| Compound | Space group | Theory | Remark | E_form [eV atom⁻¹] |
|---|---|---|---|---|
| In2SbBi | I-42d, no. 122 | SCAN | doubtful: it includes the strain energy of another functional's geometry | -0.13 |
| ordered WS1.5Te0.5 | P2/m, no. 10 | rVV10 | - | -0.64 |